r2SCAN meta-GGA predicts that an O atom (bonded to 2 In and 2 Zn; 3.45 Å from the defect) at an O vacancy (charge 0; the missing O was bonded to 1 In, 1 Ga and 1 Zn; nearest metals In at 1.6 Å, Ga at 1.7 Å, Zn at 1.8 Å, In at 3.7 Å and Zn at 4.0 Å) in low-density amorphous InGaZnO₄ (4.75 g/cm³) (remark: such values missed their lab check; a learned potential made the glass) has a quadrupole coupling C_Q of ¹⁷O of 1.94 MHz and a field-gradient asymmetry η of 0.36.